{"compound": "VNi2Al3", "space_group": "P4/mmm", "method": "rMS-RPBEl", "average DOS within approximately ±0.2 eV of the Fermi level [states/eV per atom]": 0.443}
{"compound": "Pt5Pd2Zn", "space_group": "C2/m", "system": "neutral Pd vacancy, 32-atom cell", "method": "DFT-PBEsol", "average DOS within approximately ±0.4 eV of the Fermi level [states/eV per atom]": 0.990}
{"compound": "CaYRh4Sn2", "space_group": "P-6m2", "system": "(11-20)-oriented surface, 4.4 Å film", "method": "HSE12", "theoretical band gap Eg [eV]": 0.0}
{"compound": "In3Ga2As2Sb3", "space_group": "I-4m2", "system": "(100)-oriented surface, 8.7 Å film", "method": "r2SCAN+rVV10", "EA [eV]": 4.1}
{"compound": "ScPt2In", "system": "(110) film, about 9 Å thick", "method": "MS0", "remark": "doubtful", "work function φ [eV]": 4.2}
{"compound": "La3InSn3", "space_group": "C2/m", "system": "(001)-oriented surface, 14.7 Å film", "method": "DFT-r2SCAN", "γ_surf [J m⁻²]": 0.8}
{"compound": "SrNiGe2", "space_group": "R-3m", "system": "(11-20)-oriented surface, 6.0 Å film", "method": "DFT (LDA)", "remark": "doubtful: it includes the strain energy of another functional's geometry", "γ_surf [J m⁻²]": 1.2}
{"compound": "Nb4O5", "space_group": "P4_2/nmc", "system": "Zr on the Nb site, 1 in 16", "method": "r2SCAN+SOC", "remark": "doubtful: it includes the strain energy of another functional's geometry", "substitution energy E_sub [eV]": -1.2}
{"compound": "Cd4ZnS5", "space_group": "I-4", "system": "As substituting for S (next to 4 Cd), 1 in 15", "method": "WC", "remark": "doubtful: it includes the strain energy of another functional's geometry", "substitution energy E_sub [eV]": 2.5}
{"compound": "CaPtAs", "space_group": "P-6m2", "system": "(11-20)-oriented surface, 8.4 Å film", "method": "DFT-PBEsol", "average DOS within approximately ±0.2 eV of the Fermi level [states/eV per atom]": 0.536}
{"compound": "Hf2CSn", "space_group": "R3m", "system": "neutral Hf vacancy (site 2 of 2), 28-atom cell", "method": "optPBE-vdW", "average DOS within approximately ±0.4 eV of the Fermi level [states/eV per atom]": 0.344}
{"compound": "Cr2NiB2", "space_group": "P4/mbm", "system": "N on the B site, 1 in 16", "method": "r2SCAN+rVV10", "substitution energy E_sub [eV]": 2.0}
{"compound": "Cd2Sn4Zn2O7N", "space_group": "P1", "system": "far pair", "method": "DFT (LDA)", "remark": "doubtful: it includes the strain energy of another functional's geometry", "pair binding energy (negative = bound) [eV]": -0.397}
{"compound": "Mg3Ni2In2", "space_group": "R-3m", "system": "neutral Ni-on-Mg antisite defect (14-fold site), 28-atom cell", "method": "HSE12s", "average DOS within approximately ±0.4 eV of the Fermi level [states/eV per atom]": 0.274}
{"compound": "Ag5Cu4", "space_group": "I4mm", "system": "neutral Ag vacancy (site 1 of 5), 36-atom cell", "method": "DFT-r2SCAN", "average outward displacement of the defect's nearest neighbors [Å]": -0.024, "largest host-atom relaxation distance [Å]": 0.082}
{"compound": "Nb2WVS8", "space_group": "Pmm2", "method": "SOGGA", "average DOS within approximately ±0.4 eV of the Fermi level [states/eV per atom]": 0.508, "maximum atom-resolved spin moment [μB]": 0.884}
{"compound": "Ti2Pt", "space_group": "I4/mmm", "system": "(100)-oriented surface, 11.0 Å film", "method": "rev-vdW-DF2", "theoretical band gap Eg [eV]": 0.0}
{"compound": "L12 Ni3Ge", "method": "DFT-HSE06", "average DOS within approximately ±0.2 eV of the Fermi level [states/eV per atom]": 0.363, "average vF [10⁵ m/s]": 1.879}
{"compound": "MgNi2Si2", "space_group": "I4/mmm", "system": "(100) surface, 9.5 Å film", "method": "DFT-PBEsol", "average DOS within approximately ±0.2 eV of the Fermi level [states/eV per atom]": 0.429}
{"compound": "MgVGe", "space_group": "P4/nmm", "system": "(100) surface, 3.8 Å film", "method": "DFT-r2SCAN", "average DOS within approximately ±0.2 eV of the Fermi level [states/eV per atom]": 1.001}
{"compound": "KCrS2O8", "space_group": "P-3", "method": "GW (G₀W₀@r2SCAN)", "theoretical widest band gap in the vicinity of the Fermi level [eV]": 5.881, "theoretical E_gap (HOMO-LUMO) [eV]": 5.881}
{"compound": "RbCl2F", "space_group": "Cm", "method": "GAM", "electron effective mass m* [m0]": 1.11}
{"compound": "MgPb3Te2SSe", "space_group": "P1", "method": "DFT-r2SCAN", "remark": "doubtful: it includes the strain energy of another functional's geometry", "formation energy referenced to the Cm phases of MgPb3S3Se and MgPb3Te3Se [meV per atom]": 27.43}
{"compound": "WGe2", "space_group": "I4/mmm", "system": "(101)-oriented surface, 6.1 Å film", "method": "DFT (LDA)", "work function φ [eV]": 4.9}